formula & symmetry & theory & remark & electron band mass [m_e] \\
\hline
InGaAl2SiO8 & Cm & DFT-PBE & - & 0.37 \\
K2MgZnF6 & Fm-3m & DFT-PBEsol & - & 0.52 \\
monoclinic lutetium niobium oxide (LuNbO4) & P21 & DFT-PBEsol & - & 2.15 \\
rhombohedral MgCd4Se3Te2 & R3m & DFT-PBEsol & doubtful: the gap is so narrow that the bands may be inverted & 0.06 \\
tetragonal SnSiO4 & I41md & DFT-r2SCAN & - & 0.30 \\
trigonal cesium cobalt nickel chloride (Cs2CoNiCl6) & P-3m1 & DFT-r2SCAN & doubtful & 8.77 \\
cubic BaSrZrTiO6 & F-43m & WC & - & 0.57 \\
Al4Ta3NbO16 & Immm & DFT-r2SCAN & - & 0.96 \\